Simulation summary

Q: What does sX-LDA give for a neutral missing Hg atom (site 1 of 3) in Hg4Se3Te (space group No. 31) (32-atom supercell)?
A: The largest spin moment on one atom is 0.141 μB.

Q: What does mTASK give for MnPtF6 (space group R-3) (remark: not the ground state)?
A: The largest spin moment on one atom is 4.654 μB.

Q: What does DFT (r2SCAN) give for CrSeBr (chromium selenide bromide) (space group No. 156)?
A: The largest spin moment on one atom is 3.190 μB.

Task: estimate the HISS result for a neutral P self-interstitial in AlPS4 (aluminium thiophosphate) (space group No. 12) (48-atom supercell) (remark: doubtful: the result may have an error that comes from the set-up or the analysis).
Answer: largest spin moment on one atom 0.277 μB